First-principles data

Crystal, Case, Theory, Remark, Energy shift on doping of the lowest component of the split valence band maximum in the minority-spin channel [eV], Host VBM character of the lowest VBM-derived minority-spin level [%], "Change in energy with doping of the next-to-lowest level split from the top of the valence band, for minority spin [eV]", Spectral weight of the second-lowest minority-spin level derived from the valence-band edge [%]
"Cu-doped CdTe (F-43m, 4.5×10²⁰ cm⁻³, 3.12% of Cd sites substituted)", "periodic impurity array (q = 0), undoped r2SCAN+rVV10 latt. params., w/o SOC", TASK on r2SCAN geometries, not checked against measurements, -0.353, 20, 0.177, 78